compound, system, method, remark, "energy change from the stoichiometric interface (relative to F2 at 0 K, uncorrected) [eV per F added]"
"short-circuited metal-insulator-metal stack (metal: Pt(111), insulator: wurtzite Al₀.₆₇Sc₀.₃₃N(0001))", "8 cation planes thick, ordered alloy with zigzag chains of the rarer cation, fcc Pt strained to fit the film, single domain, with 1/3 F added for each outermost cation at its top interface, polarized toward the top interface", LDA on r2SCAN+rVV10 geometries, not checked against measurements; includes any change in the interface's reconstruction, -3.08
a shorted capacitor of polar (Pca21) ZrO2 (001) between Mo(110) electrodes, "8 cation planes thick, bcc Mo strained to fit the film, abrupt single-domain model, polarization counted from cubic fluorite, with 1/2 F added for each outermost cation at its top interface, polarized away from the top interface", r2SCAN+rVV10, not checked against measurements; includes any change in the interface's reconstruction, -4.25